hafnium titanium telluride (HfTi₂Te₃) [P-62c, hexagonal] / DFT-PBEsol / formation energy referenced to the P-6m2 phases of TiTe and HfTe 16.22 meV per atom